formula & case & theory & remark & relative energy with respect to the wurtzite phase [meV per formula unit] \\
\hline
cubic rocksalt (B1) AlN with lithium and titanium substituting 8.33% and 16.7% of the cations, respectively & stress-free, one quasi-random Al36Ti8Li4N48 cell & r²SCAN+rVV10 & this method missed its lab check & 112.1 \\
B3-type ZnO with cation-site occupancies of 25% Li and 25% B & stress-free, one quasi-random Zn24Li12B12O48 cell & LDA & not checked against measurements & 2.8 \\
rock salt AlN with Be on 16.7% of the cation sites and Ti on 16.7% of the cation sites & stress-free, one quasi-random Al32Be8Ti8N48 cell & HSE06 on r²SCAN+rVV10 geometries & the same calculation in r2SCAN+rVV10 missed its lab check & 221.2 \\
layered hexagonal phase of GaN containing beryllium at 8.33% and titanium at 8.33% of the cation sites, constrained to stay flat & stress-free, one quasi-random Ga40Be4Ti4N48 cell & r2SCAN & not checked against measurements & 377.6 \\
zinc blende Al0.67Sc0.33N with Ca on 4.17% of the cation sites and Hf on 4.17% of the cation sites & stress-free, one quasi-random Al28Sc16Hf2Ca2N48 cell & r2SCAN & not checked against measurements & 123.2 \\
ZB Zn$_{0.67}$Mg$_{0.33}$O containing indium dopants on 4.17% of cation sites and compensating cation vacancies at a site fraction of 2.08% & stress-free, one quasi-random Zn29Mg16In2O48 cell & PBEsol & not checked against measurements & 36.1 \\
zinc blende GaN with Be on 8.33% of the cation sites and Sn on 8.33% of the cation sites & stress-free, one quasi-random Ga40Be4Sn4N48 cell & r2SCAN & not checked against measurements & -3.8 \\
cubic rocksalt (B1) GaN with magnesium and tungsten substituting 12.5% and 4.17% of the cations, respectively & stress-free, one quasi-random Ga40Mg6W2N48 cell & r2SCAN & the same calculation in r2SCAN+rVV10 missed its lab check & 675.1 \\
cubic rocksalt (B1) Al$_{0.67}$Sc$_{0.33}$N with calcium and titanium substituting 8.33% and 8.33% of the cations, respectively & stress-free, one quasi-random Al24Sc16Ti4Ca4N48 cell & HSE06 on r²SCAN+rVV10 geometries & the same calculation in r2SCAN+rVV10 missed its lab check & 71.8 \\
Mg-substituted ZnS in the zinc blende structure, with a Mg cation site fraction of 41.7% & stress-free, one quasi-random Zn28Mg20S48 cell & PBEsol & not checked against measurements & 2.3 \\
layered hexagonal (held flat) AlN with Sr on 25% of the cation sites and Ti on 25% of the cation sites & stress-free, one quasi-random Al24Sr12Ti12N48 cell & r2SCAN & not checked against measurements & 266.4 \\
layered hexagonal phase of AlN containing zinc at 12.5% and tin at 12.5% of the cation sites, constrained to stay flat & stress-free, one quasi-random Al36Zn6Sn6N48 cell & PBEsol & not checked against measurements & 244.2 \\